Computed values

Calculations on zinc-blende Si$_{0.5}$Ge$_{0.5}$ [F$\bar{4}$3m] with GFN1-xTB (tight binding) yield a calculated smallest direct gap of 1.857 eV. Calculations on monoclinic ordered SnS$_{0.25}$Se$_{0.75}$ [Pm] with DFT-LDA yield a volume of 25.0 Å³/atom. Calculations on AgCuPdAl [F-43m] (on the lattice of AgCuPdSn) with DFT-LDA yield a density of states within about 0.2 eV of the Fermi level of 0.356 states/eV per atom and a mean Fermi velocity of 10.33 10⁵ m/s. With PBE+D2, we obtain for AlBN2 [R3m] a calculated smallest direct gap of 3.902 eV.